DFT results

r²SCAN+rVV10 run on TiTa3S6 (Cmcm), (021) surface finished: surface formation energy = 1.3 J m-2
r²SCAN run on monoclinic AgF4Y (Cm), (201) surface plane finished: surface formation energy = 0.6 J m-2
r²SCAN run on InSiO2(AsO4) (C2), (110) surface (remark: may be polar) finished: surface formation energy = 0.9 J m-2
r²SCAN+rVV10 run on Li2MgCl4 (Fd-3m), (210) surface finished: surface formation energy = 0.4 J m-2
r²SCAN run on SrCaYBiO6 (P-1), (11-2) surface finished: surface formation energy = 1.2 J m-2
r²SCAN run on scheelite-type O4TaY, (101) surface plane finished: surface formation energy = 1.2 J m-2
r²SCAN run on tetragonal Nb2O6Rh (P42/mnm), (100) surface plane finished: surface formation energy = 1.1 J m-2
r²SCAN run on triclinic Ge6O27Pr10 (P1), (001) surface plane (remark: may be polar) finished: surface formation energy = 1.4 J m-2
r²SCAN run on monoclinic Ag2SiTe3 (Cc), (010) surface plane finished: surface formation energy = 0.3 J m-2
r²SCAN+rVV10 run on triclinic Br2Cl4KPbRbSn (P-1), (11-1) surface plane (remark: perhaps lowered by a distortion) finished: surface formation energy = 0.2 J m-2
r²SCAN run on trigonal HfN3Ti2 (P-3m1), (10-12) surface plane finished: surface formation energy = 1.5 J m-2
r²SCAN run on cubic InPt4Sm (F-43m), (210) surface plane finished: surface formation energy = 1.4 J m-2
r²SCAN run on Ni2Pd4Pt3 (Cmmm), (010) surface finished: surface formation energy = 1.7 J m-2
r²SCAN run on orthorhombic CMoN2Nb2 (Pmm2), (001) surface plane finished: surface formation energy = 2.5 J m-2
r²SCAN run on tetragonal Tc2V3 (I4/mmm), (103) surface plane finished: surface formation energy = 3.4 J m-2
r²SCAN run on orthorhombic Al2BO6Sc (Pnma), (021) surface plane finished: surface formation energy = 1.7 J m-2